First-principles data

HSE predicts that the (110) surface of Sr2AgZn in P4/mmm (5.4 Å film) has an E_vac − E_F of 2.53 eV.
r²SCAN gives a substitutional S impurity at the Se site (site 1 of 4) in Zn3In2Se6 in R3 (sublattice concentration 1/18) a substitution energy E_sub of -0.11 eV.
BEEF-vdW gives the (110) surface of RhCo in P4mm (thickness t = 7.4 Å) a DOS within ~0.2 eV of E_F of 1.543 states/eV per atom, a spin polarisation in the vicinity of the Fermi level of -29.67 % and a max. atomic spin moment m_s of 1.889 μ_B.
DFT-LDA predicts that the (311) surface of L12 AuCu3 (thickness t = 5.6 Å) (remark: doubtful) has a DOS within ~0.2 eV of E_F of 0.373 states/eV per atom.
TASK gives a two-dimensional structure of silicon carbide a valence band maximum below the vacuum level of 5.14 eV.
DD-r2SCANH gives a substitutional Sb impurity at the S site (site 4 of 4) in Cd4HgS4Se in P1 (sublattice concentration 1/16) a theoretical largest E_g near the Fermi energy of 0.643 eV and a max. atomic spin moment m_s of 0.241 μ_B.
r2SCAN+rVV10 gives the (11-20) surface of FePd3 in R-3m (thickness t = 8.2 Å) a DOS within ~0.2 eV of E_F of 0.750 states/eV per atom, a spin polarisation in the vicinity of the Fermi level of -52.09 % and a max. atomic spin moment m_s of 3.418 μ_B.
HSE06+D3 gives As2SeSBr2 in Pm a crystal density of 4.362 g/cm³, a mean nearest-neighbor separation of 2.498 Å, an average distance from S to its 3 nearest neighbors of 2.436 Å and an average distance from Se to its 3 nearest neighbors of 2.548 Å.